First-principles data

When Ba3ZrSn2O9 (P4/mmm) (+2.4% biaxial strain in the (001) plane) is calculated with SevenNet-0 (machine-learned potential), the energy relative to the unstrained cell is 14.23 meV/atom and the mean in-plane stress, positive in tension is 6.093 GPa.
When BaPbSn2O6 (P4/mmm) (+0.5% uniaxial strain along [001]) is calculated with DFT (r2SCAN), the energy relative to the unstrained cell is 0.219 meV/atom and the uniaxial stress, positive in tension is 1.243 GPa.
We ran DFT-PBE on cubic perovskite RbZnF3 (Pm-3m) (+2% biaxial strain in the (110) plane) and found that its energy relative to the unstrained cell is 3.744 meV/atom and its mean in-plane stress, positive in tension is 2.312 GPa.
When K3ZnH5 (I4/mcm) (-0.75% biaxial strain in the (001) plane) is calculated with PET-MAD-S 1.6 (machine-learned potential), the energy relative to the unstrained cell is 0.208 meV/atom and the mean in-plane stress, positive in tension is -0.263 GPa.
We ran DFT-PBE on cubic perovskite KNbO3 (-2.25% biaxial strain in the (110) plane, other dimensions held) and found that its energy relative to the unstrained cell is 19.88 meV/atom and its mean in-plane stress, positive in tension is -10.76 GPa.
We ran PET-MAD-S 1.6 (machine-learned potential) on 6H-ZnSe (-1.5% uniaxial strain along [1-100]) and found that its energy relative to the unstrained cell is 1.391 meV/atom and its uniaxial stress, positive in tension is -1.257 GPa.
We ran PET-OMAD-S+D3(BJ) (machine-learned potential) on a 2D slab of ordered Mo0.5W0.5S2 (+3% uniaxial strain in its plane, at right angles to a shortest lattice vector) and found that its energy relative to the unstrained cell is 9.427 meV/atom and its uniaxial stress, positive in tension is 3.618 N/m.
When ordered GaAs0.75Sb0.25 (Cm) (+1% biaxial strain in the (001) plane) is calculated with GFN1-xTB (tight binding), the energy relative to the unstrained cell is 1.441 meV/atom and the mean in-plane stress, positive in tension is 0.882 GPa.